Simulation summary

adsorbate-free RuAl(110), ordered monolayer of the amine C18H39N (R-NH2 → RNH2*, R = octadecyl), 5.32 molecules per nm², 2 per cell
functional: optB88-vdW on rev-vdW-DF2 geometries
remark: not checked against measurements; r2SCAN+rVV10's magnetism here may be an artefact; noisy by about 0.05 eV
work function of the bare surface: 4.91 eV

O-site C with added H close to the a-Al₂O₃/a-InGaZnO₄ interface, 2.8 Å into the amorphous InGaZnO4 from interface 1
functional: HSE06
remark: one site in one model; includes a wider rearrangement of the stack; an unsure charge correction; the passivant doesn't stay bonded at the defect; its depth differs with its charge; not checked against measurements
passivation reaction energy at the midgap Fermi level of amorphous InGaZnO₄, chemical potential set by H₂ molecules (negative if exothermic): -1.64 eV

α-gallium nitride, S–F complex (S_N–Fᵢ), in its lowest form at each charge
functional: HSE06
remark: not checked against measurements
relaxation volume in charge state 0: 19.8 Å3
biaxial strain coefficient of the formation energy, (001) plane, tensile strain positive, charge state q = 0: -358 meV/%
strain derivative of the defect formation energy for uniaxial stress along [100] (tensile strain positive), charge state 0, minimum over defect orientations: -127 meV/%
dE_f/dε for uniaxial stress ∥ [100] (ε > 0 in tension, q = 0, max. over orientations): -110 meV/%

gas-phase formation of TaH₃Cl₂ and AlH₂(CH₃) from TaH₂(CH₃)Cl₂ and AlH₃ via ligand exchange
functional: ωB97X-D3(BJ)
ΔS of reaction at 1 bar and 298 K: 25.8 J/(mol K)
zero-point energy correction to the reaction enthalpy: 2.0 kJ mol⁻¹

diamond cubic silicon, Pt–Te complex (Pt_Si–Te_Si), in its lowest form at each charge
functional: HSE06
Ω_rel for q = +1 with EF at the valence-band maximum: 11.2 Å3
relaxation volume in charge state +1 with the Fermi level at the conduction band minimum: 8.3 Å3
lowest (most negative or least positive) strain derivative of the formation energy among defect orientations, (001) biaxial tension, charge state +1, Fermi level at the valence band maximum: -134 meV/%
(dE_f/dε_∥)_max over orientations, (001) biaxial strain, tension positive, q = +1, EF = E_VBM: -62 meV/%
lowest slope of formation energy vs. tensile strain among defect orientations, uniaxial stress along [110], charge +1, Fermi level at the valence band maximum: -86 meV/%
upper limit over orientations of the formation energy vs. tensile strain slope, uniaxial stress along [110], charge +1, Fermi energy at the valence band edge: 28 meV/%

Ga on Ru's site in amorphous Ru50Ti50, mean over sites
functional: r2SCAN
remark: a learned potential made the glass
net Bader charge of Ga: -0.54 e
Bader volume of Ga: 16.5 Å3
Ga magmom: 0 Bohr magnetons
separation of the gallium atom from its closest neighbor: 2.53 Å

β-Si₃N₄(0001) with F and NH coverages of 6.0 and 6.0 nm⁻², respectively, etch step (*N)SiF3 + Cl(g) → *N• + SiClF3(g) (Cl• breaking the last Si-N back bond, from the Si side; once the site has reacted with 2 HF), 1.50 nm² cell
functional: RPBE//r²SCAN+rVV10
remark: r2SCAN+rVV10 missed its lab check on barriers; semilocal DFT tends to lower or remove radicals' barriers
barrier height measured from the adsorbed state: 0.35 eV
reverse reaction barrier with the products still adsorbed: 0.77 eV

amorphous In-Zn-O with In:Zn = 2:1, O atom (bonded to 1 In and 3 Zn; 3.44 Å from the defect) at interstitial H (charge -1; as H on metal; nearest metals Zn at 1.9 Å, In at 2.0 Å, Zn at 2.1 Å, Zn at 2.8 Å and In at 3.3 Å)
functional: HSE06 on r²SCAN geometries
remark: such values missed their lab check; a learned potential made the glass; usually not the lowest form at this charge
¹⁷O QCC (C_Q): 2.57 MHz

baddeleyite (zirconia), C–Ti complex (C_O–Ti_Zr), in its lowest form at each charge
functional: DD-r²SCAN
remark: not checked against measurements
Ω_rel for q = +4 with EF at the valence-band maximum: 4.9 Å3
relaxation volume in charge state +4 with the Fermi level at the conduction band minimum: 6.2 Å3
strain derivative of the defect formation energy, dE_f/dε, for biaxial tension in the (001) plane, q = +4, EF at the VBM: -77 meV/%
linear coefficient of E_f(ε) for uniaxial stress in the [100] direction, ε > 0 in tension, charge state +4, εF at the VBM: 94 meV/%

gaseous TiH4, name: titanium tetrahydride
functional: r²SCAN-D4//ωB97X-D3(BJ)
adiabatic electron affinity: 1.55 eV

single-layer WS₂ with an amorphous HfO₂ overlayer, O atom (bonded to 3 Hf at 2.01 to 2.17 Å; 2.5 Å from the defect's centre; 4.1 Å into the amorphous HfO2 from the interface) at an O vacancy (charge 0; 3.2 Å into the amorphous HfO2 from the interface) in a stack
functional: HSE06 on HSE06+D3(BJ) geometries
remark: one small model of the interface
ground-state intrinsic atomic orbital charge q_IAO of O: -0.74 e

W₂N (ditungsten nitride) in I4₁/amd, No. 141, diffusion of interstitial Si
functional: optB86b-vdW on r²SCAN geometries
remark: not checked against measurements; the host's order may not be its lowest; a lower, disordered structure isn't counted
migration barrier within the (001) plane: 1.90 eV
migration energy for three-dimensional diffusion: 2.53 eV
solution energy at the highest saddle point, relative to bulk Si: 6.08 eV